r2SCAN+U run on Na4CuPd3O8 [C2/m] finished: magnetic moment = 0.00 μB/atom
r2SCAN+U run on Na5V3Cl12 [P-62m] finished: magnetic moment = 0.40 μB/atom
r2SCAN run on Ca3WN3 [P63/m] finished: magnetic moment = 0.14 μB/atom
r2SCAN+rVV10 run on LiPaBr5 [C2/c] finished: magnetic moment = 0.00 μB/atom